Computed values

Nb2O5 with an amorphous structure, reaction Nb-O + H2O → Nb-OH + H-O of one molecule with one Nb-O bond, final state, one representative site with initial d(Nb–O) = 2 Å and ∠Nb–O–Nb = 163°, attacked Nb neighbors 6 O, leaving O neighbors 2 Nb by r2SCAN+rVV10 (remark: a learned potential made the glass; other bonds change too; the attacked bond doesn't fully break) → distance from the attacked Nb to the leaving O 2.18 Å, distance from the attacked Nb to the molecule's O 2.19 Å, distance from the molecule's O to the transferred H 2.33 Å, distance from the leaving O to the transferred H 0.97 Å